First-principles data

Ba2GeS4 (No. 62), holes by r2SCAN + spin-orbit coupling → S (600 K, doping 1e+18 cm⁻³) 700 μV/K, S (600 K, doping 1e+19 cm⁻³) 502 μV/K, S (600 K, doping 1e+20 cm⁻³) 309 μV/K, S (600 K, doping 1e+21 cm⁻³) 136 μV/K